DFT results

Calculations on a bilayer of boron phosphide on WSSe (Se-W-S from the bottom) with its upper layer shifted 5/12 of the cell's long diagonal from AbA Ac stacking (sites lettered from the bottom, anions in capitals, strained to a common lattice, AbA Ba is at 1/3) with r2SCAN+rVV10 (remark: not checked against measurements) yield an energy relative to AbA Ba stacking of 0.28 meV per unit cell, an interlayer spacing between the facing atomic planes of 3.547 Å and an electrostatic potential step (vacuum above minus below) of -648.4 mV.